{"compound": "Y₃Cu₂Ge₄", "space_group": "C2/m", "method": "r2SCAN meta-GGA", "remark": "metallic, and in good metals electrons carry most of the heat", "Wiedemann–Franz electronic thermal conductivity at room temperature [W/(m K)]": 16, "Pugh's ratio B/G": 1.58, "longitudinal acoustic velocity [km s⁻¹]": 5.20, "vt [km s⁻¹]": 3.05, "average elastic wave velocity vm [km s⁻¹]": 3.38, "Debye temperature TD [K]": 373, "minimum lattice thermal conductivity [W/(m K)]": 0.86}
{"compound": "Ni₅SnSb", "space_group": "P4/mmm", "method": "r2SCAN meta-GGA", "remark": "metallic, and in good metals electrons carry most of the heat", "Wiedemann–Franz electronic thermal conductivity at room temperature [W/(m K)]": 45, "Pugh's ratio B/G": 3.03, "longitudinal acoustic velocity [km s⁻¹]": 5.05, "vt [km s⁻¹]": 2.42, "average elastic wave velocity vm [km s⁻¹]": 2.72, "Debye temperature TD [K]": 337, "minimum lattice thermal conductivity [W/(m K)]": 0.95}
{"compound": "FeCo4Ni4", "space_group": "I4/mmm", "method": "r2SCAN meta-GGA", "remark": "metallic, and in good metals electrons carry most of the heat", "carrier thermal conductivity LσT at room temperature calculated with PBEsol [W/(m K)]": 330, "Pugh's ratio B/G": 2.59, "longitudinal acoustic velocity [km s⁻¹]": 6.01, "vt [km s⁻¹]": 3.03, "average elastic wave velocity vm [km s⁻¹]": 3.40, "Debye temperature TD [K]": 459, "minimum lattice thermal conductivity [W/(m K)]": 1.4}
{"compound": "La₇Rh₃", "space_group": "P6₃mc", "method": "r2SCAN meta-GGA", "remark": "metallic, and in good metals electrons carry most of the heat", "Wiedemann–Franz electronic thermal conductivity at room temperature [W/(m K)]": 2.5, "Pugh's ratio B/G": 3.66, "longitudinal acoustic velocity [km s⁻¹]": 2.93, "vt [km s⁻¹]": 1.31, "average elastic wave velocity vm [km s⁻¹]": 1.48, "Debye temperature TD [K]": 143, "minimum lattice thermal conductivity [W/(m K)]": 0.32}
{"compound": "Mn2Ga2Si", "space_group": "P-3m1", "method": "r2SCAN meta-GGA", "remark": "metallic, and in good metals electrons carry most of the heat", "carrier thermal conductivity LσT at room temperature calculated with PBEsol [W/(m K)]": 20, "Pugh's ratio B/G": 2.13, "longitudinal acoustic velocity [km s⁻¹]": 5.36, "vt [km s⁻¹]": 2.88, "average elastic wave velocity vm [km s⁻¹]": 3.22, "Debye temperature TD [K]": 394, "minimum lattice thermal conductivity [W/(m K)]": 1.0}
{"compound": "Y₃Zn₂Ga", "space_group": "P4/mmm", "method": "r2SCAN meta-GGA", "remark": "metallic, and in good metals electrons carry most of the heat", "Wiedemann–Franz electronic thermal conductivity at room temperature [W/(m K)]": 16, "Pugh's ratio B/G": 1.66, "longitudinal acoustic velocity [km s⁻¹]": 4.61, "vt [km s⁻¹]": 2.67, "average elastic wave velocity vm [km s⁻¹]": 2.96, "Debye temperature TD [K]": 311, "minimum lattice thermal conductivity [W/(m K)]": 0.69}
{"compound": "Ti₂WCu", "space_group": "P4/mmm", "method": "r2SCAN meta-GGA", "remark": "metallic, and in good metals electrons carry most of the heat", "Wiedemann–Franz electronic thermal conductivity at room temperature [W/(m K)]": 24, "Pugh's ratio B/G": 2.91, "longitudinal acoustic velocity [km s⁻¹]": 4.98, "vt [km s⁻¹]": 2.42, "average elastic wave velocity vm [km s⁻¹]": 2.72, "Debye temperature TD [K]": 327, "minimum lattice thermal conductivity [W/(m K)]": 0.89}
{"compound": "TaPt₃", "space_group": "Pmmn", "method": "r2SCAN meta-GGA", "remark": "metallic, and in good metals electrons carry most of the heat", "Wiedemann–Franz electronic thermal conductivity at room temperature [W/(m K)]": 22, "Pugh's ratio B/G": 2.94, "longitudinal acoustic velocity [km s⁻¹]": 4.50, "vt [km s⁻¹]": 2.18, "average elastic wave velocity vm [km s⁻¹]": 2.45, "Debye temperature TD [K]": 292, "minimum lattice thermal conductivity [W/(m K)]": 0.79}
{"compound": "Zr₃Ni₂PtZn₃", "space_group": "P6̄2m", "method": "r2SCAN meta-GGA", "remark": "metallic, and in good metals electrons carry most of the heat", "carrier thermal conductivity LσT at room temperature calculated with PBEsol [W/(m K)]": 14, "Pugh's ratio B/G": 2.92, "longitudinal acoustic velocity [km s⁻¹]": 4.91, "vt [km s⁻¹]": 2.38, "average elastic wave velocity vm [km s⁻¹]": 2.68, "Debye temperature TD [K]": 315, "minimum lattice thermal conductivity [W/(m K)]": 0.84}
{"compound": "HfNbRh₆", "space_group": "P4/mmm", "method": "r2SCAN meta-GGA", "remark": "metallic, and in good metals electrons carry most of the heat", "Wiedemann–Franz electronic thermal conductivity at room temperature [W/(m K)]": 78, "Pugh's ratio B/G": 1.76, "longitudinal acoustic velocity [km s⁻¹]": 6.00, "vt [km s⁻¹]": 3.41, "average elastic wave velocity vm [km s⁻¹]": 3.79, "Debye temperature TD [K]": 461, "minimum lattice thermal conductivity [W/(m K)]": 1.2}
{"compound": "La₅AsS₄", "space_group": "I4/mmm", "method": "r²SCAN+rVV10", "remark": "metallic, and in good metals electrons carry most of the heat", "r²SCAN Wiedemann-Franz electronic thermal conductivity κel at room temperature [W/(m K)]": 34, "Pugh's ratio B/G": 1.88, "longitudinal acoustic velocity [km s⁻¹]": 5.00, "vt [km s⁻¹]": 2.79, "average elastic wave velocity vm [km s⁻¹]": 3.11, "Debye temperature TD [K]": 312, "minimum lattice thermal conductivity [W/(m K)]": 0.67}
{"compound": "Ti₄RhIr", "space_group": "P4/mmm", "method": "r2SCAN meta-GGA", "remark": "metallic, and in good metals electrons carry most of the heat", "Wiedemann–Franz electronic thermal conductivity at room temperature [W/(m K)]": 70, "Pugh's ratio B/G": 1.84, "longitudinal acoustic velocity [km s⁻¹]": 5.98, "vt [km s⁻¹]": 3.36, "average elastic wave velocity vm [km s⁻¹]": 3.74, "Debye temperature TD [K]": 449, "minimum lattice thermal conductivity [W/(m K)]": 1.2}